With DFT-r2SCAN, we obtain for an In atom (bonded to 5 O; 3.41 Å from the defect) at interstitial H (charge +1; as a hydroxyl; nearest metals In at 2.6 Å, In at 2.6 Å, In at 2.8 Å, Ga at 3.3 Å and In at 3.3 Å) in amorphous InGaZnO4 (remark: such values missed their lab check, which had only other elements; a learned potential made the glass) an indium-115 quadrupolar coupling C_Q of -131 MHz and a η (EFG) of 0.13.